r2SCAN+rVV10 run on GeSe2 [Ibam], (110) surface, ending in Se over Se and 2 Ge finished: surface energy σ = 0.13 J/m^2